Computed values

With HSE06 on r2SCAN geometries, we obtain for an O atom (neighbours Ga at 1.86 Å (which has 4 O), In at 2.02 Å (4 O), In at 2.34 Å (5 O); 1.7 Å from the defect) at an O vacancy (charge +2; the missing O was bonded to 2 In and 1 Ga; nearest metals In at 1.6 Å, Ga at 2.6 Å, In at 2.6 Å, Ga at 3.1 Å and Ga at 3.6 Å) in amorphous indium gallium oxide with an atomic In:Ga ratio of 1:2 (remark: such values missed their lab check; a learned potential made the glass; includes a lasting rearrangement of the glass) a nuclear quadrupole coupling constant C_Q of ¹⁷O of 7.44 MHz and an asymmetry parameter η of the electric field gradient tensor of 0.24.
Calculations on the etch step *In + *OH + HCl(g) → *In-Cl + H2O(g) (HCl turning OH into H2O) on hydroxylated bixbyite In2O3(111), with 3.4 bridging OH per nm² (surface area of 1.78 nm² per cell) with r2SCAN+rVV10 yield a new In–Cl bond length in the product of 2.82 Å.